Crystal & Space group & System & Theory & Remark & Result \\
\hline
charge-compensated Sc-doped tetragonal HfO$_2$ (P42/nmc) with Sc on 6.25% of cation sites and vacancies on 1.56% of O sites & - & clamped to the polar phase's (111) plane at -2% biaxial strain, in its own lowest orientation, one quasi-random Hf30Sc2O63 cell & r2SCAN+rVV10 & the tetragonal cell is distorted, and is tetragonal only on average & mass density 10.125 g/cm³; effective polar phonon frequency ω$_{eff}$ 229 cm^-1 \\
tetragonal (P42/nmc) Hf$_{0.5}$Zr$_{0.5}$O$_2$ co-doped with La on 3.12% and Al on 3.12% of the cation sites, with compensating vacancies on 1.56% of the O sites & - & stress-free, one quasi-random Hf15Zr15LaAlO63 cell & HSE06 on r2SCAN+rVV10 geometries & not checked against measurements; the tetragonal cell is distorted, and is tetragonal only on average & E$_{HOMO}$ − E$_{HOMO}$(polar Pca2_1 phase), anion-aligned -0.06 eV; conduction band minimum relative to that of the polar Pca21 phase (aligned at the anions) 0.54 eV \\
InGaZnO$_4$ & #10 & $\mathrm{Mg_{Zn}}$-$\mathrm{F_{i}}$ pair, Ga and Zn ordered in rows, charge -1, atom: F with 1 Mg at 1.91 Å, 1 Ga at 1.95 Å, 1 Zn at 2.01 Å and 6 O at 2.32 to 2.48 Å, part of the defect & HSE06 ΔSCF on r2SCAN geometries & such values missed their lab check, which had only other elements & F 1s XPS chemical shift vs. F on the O site (q = +1) -2.12 eV \\
amorphous Al$_2$O$_3$ capacitor with TiN(001) electrodes and 5.2 excess O atoms per nm² & - & H on O's site (1.8 Å into the amorphous Al2O3 from the electrode's outer plane; nearest its centre are H at 0.0 Å, Al at 1.7 Å and Ti at 2.0 Å) in a stack & PBEsol on r2SCAN geometries & atoms' shifts narrowly missed their lab check; one small model of the interface; the stack has a lower, rebuilt form & initial-state O 1s core-level shift (CLS) in binding energy due to the defect for a single atom at 2.9 Å from its centre (lower in value of 2 inequivalent sites there) -0.03 eV; initial-state contribution to the defect-induced O 1s binding-energy shift ΔE$_B$ of an individual atom 2.9 Å from the defect center (algebraically higher of 2 distinct shifts at that distance) 0.08 eV; initial-state ΔBE(N 1s) due to the defect (avg. of 2 atoms, 2.9 Å from defect center) 0.11 eV; initial-state O 1s core-level shift (CLS) in binding energy due to the defect for a single atom at 3.0 Å from its centre (lower in value of 2 inequivalent sites there) 0.04 eV; initial-state contribution to the defect-induced O 1s binding-energy shift ΔE$_B$ of an individual atom 3.0 Å from the defect center (algebraically higher of 2 distinct shifts at that distance) 0.15 eV; initial-state shift in the 2p binding energy of one titanium atom caused by the defect centered 3.3 Å away 0.05 eV \\